formula	case	method	remark	per-cell infrared absorption intensity summed over x and y in the surface plane [km/mol]
α-cristobalite SiO2(101) with 4.9 single silanols per nm²	band of the symmetric C-H stretch of CH3 bonded to N (one mode per cell) at the reacting site before the step O-Hf(NEtMe)(OH)2* + H2O → O-Hf(OH)3* + HNEtMe (earlier: Hf(NEtMe)4 binds at O-H and loses NEtMe as HNEtMe, then H2O replaces the grafted group's NEtMe with OH, releasing HNEtMe (twice)), 1.6 nm² cell	DFT-PBEsol	not checked against measurements; rough, from few k-points	53